Calculated properties

LDA gives the (11-20) surface of Sn2Si3C2Ge3 (R3m) (3.7 Å film) a specific surface energy of 0.60 J/m2. WC gives the B2 CoFe (110) surface (thickness t = 6.0 Å) (remark: doubtful: it includes the strain energy of another functional's geometry) a specific surface energy of 2.87 J/m2. MACE-MPA-0 (machine-learned potential) gives the monoclinic InGaO3 (100) surface (C2/m) (thickness t = 6.5 Å) a specific surface energy of 0.38 J/m2. MEAM (force field) predicts that the (001) surface of Mn (Fm-3m) (14.0 Å film) has a specific surface energy of 1.59 J/m2. PBEsol predicts that the In2AlSb3 (100) surface (I-4m2) (thickness t = 6.8 Å) has a specific surface energy of 0.53 J/m2. PBE+rVV10L predicts that the orthorhombic dicobalt phosphide (001) surface (thickness t = 6.5 Å) (remark: doubtful: it includes the strain energy of another functional's geometry) has a specific surface energy of 2.34 J/m2. PBE predicts that the RuIr (11-20) surface (P-6m2) (thickness t = 8.1 Å) (remark: doubtful: it includes the strain energy of another functional's geometry) has a specific surface energy of 3.30 J/m2. MACE-MPA-0 (machine-learned potential) gives the (111) surface of AuBi2 (Fm-3m) (4.1 Å film) a specific surface energy of 0.30 J/m2. PBEsol predicts that the Pt2Mo-type VNi2 (010) surface (Immm) (thickness t = 5.3 Å) has a specific surface energy of 3.27 J/m2. PBEsol predicts that the (100) surface of lanthanum copper oxytelluride (LaCuOTe) (P4/nmm) (thickness t = 10.3 Å) has a specific surface energy of 0.70 J/m2. PET-OMat-S (machine-learned potential) gives the W3Ni (111) surface (Pm-3m) (thickness t = 4.5 Å) a specific surface energy of 2.70 J/m2. PBE gives the WSiO4 (110) surface (I41md) (thickness t = 4.3 Å) (remark: doubtful: it includes the strain energy of another functional's geometry) a specific surface energy of 0.78 J/m2. PET-MAD-S 1.6 (machine-learned potential) predicts that the AgSn2 (110) surface (I4/mmm) (thickness t = 6.8 Å) has a specific surface energy of 0.53 J/m2. PBE gives the NiCuIn (11-20) surface (P3m1) (thickness t = 6.5 Å) a specific surface energy of 0.98 J/m2. PBEsol gives the (001) surface of tungsten digermanide (WGe2) (I4/mmm) (thickness t = 4.1 Å) a specific surface energy of 1.73 J/m2. PBEsol gives the InGaAlN3 (100) surface (P21) (thickness t = 9.8 Å) a specific surface energy of 1.72 J/m2. LDA predicts that the (001) surface of Ta2V (Fmmm) (13.3 Å film) (remark: doubtful: it includes the strain energy of another functional's geometry) has a specific surface energy of 2.73 J/m2. PET-OMat-S (machine-learned potential) predicts that the (110) surface of niobium phosphide (NbP) (I41md) (thickness t = 7.0 Å) has a specific surface energy of 2.15 J/m2. PBEsol predicts that the Ir2Co (100) surface (Immm) (thickness t = 5.3 Å) has a specific surface energy of 3.20 J/m2. PBEsol gives the (10-10) surface of Li5Al4 (P-3m1) (7.7 Å film) a specific surface energy of 0.98 J/m2. optB86b-vdW predicts that the (010) surface of titanium digermanide (TiGe2) (Immm) (thickness t = 8.8 Å) (remark: doubtful: it includes the strain energy of another functional's geometry) has a specific surface energy of 1.53 J/m2. PBE predicts that the (010) surface of Ta2O5 (Pmmn) (6.6 Å film) has a specific surface energy of 0.63 J/m2. RPBE predicts that the (010) surface of NbMnP (Pnma) (7.1 Å film) (remark: doubtful: it includes the strain energy of another functional's geometry) has a specific surface energy of 2.18 J/m2. PET-OMat-S (machine-learned potential) predicts that the tetragonal zircon bismuth vanadate (110) surface (thickness t = 7.7 Å) has a specific surface energy of 0.51 J/m2.